formula, space group, case, method, "Ead (intact CO2, r2SCAN) [eV]"
Pd6B, Pmn21, (001) surface, r2SCAN meta-GGA, -0.22
SrLaPt6P2, P2/m, (112) surface, r2SCAN meta-GGA, -0.66
MgCr5S8, No. 119, (110)-oriented surface, r2SCAN meta-GGA, -0.34